We ran DFT-LDA on Ga2At3 (I4_1/amd) (+0.75% biaxial strain in the (110) plane) and found that its atomic volume is 34.9 Å^3/atom.
We ran WC on YNi3Al4 (Im-3m) (remark: doubtful: it includes the strain energy of another functional's geometry) and found that its mixing energy relative to YAl and NiAl in the Pm-3m structure is 539.0 meV per atom.
We ran rVV10 on VS2IBr (P-1) (remark: doubtful) and found that its hole conductivity effective mass (directional harmonic mean) is 2.538 m0.
When Li2Al2SiGe (P-4m2) is calculated with PET-OMAD-S (machine-learned potential), the VRH shear modulus G is 47.60 GPa, the isotropic Young's modulus in the Voigt–Reuss–Hill (VRH) scheme is 113.3 GPa, the maximum phonon frequency at Γ (simulation cell) is 400.5 cm-1, the mixing energy relative to LiAlGe and LiAlSi in the F-43m structure is -0.217 meV per atom, the νH is 0.190 and the longitudinal sound speed in the polycrystalline material is 6.797 km/s.